Q: What does ωB97M(2)//PBE0-D3(BJ) give for the gas-phase reaction Fe(CO)4(NH3) → Fe(CO)3(NH3) + CO (remark: this method missed its lab check; far from the other functionals; a ground state's spin is unsure)?
A: The reaction enthalpy for bond cleavage at 298 K is 212.5 kJ mol⁻¹.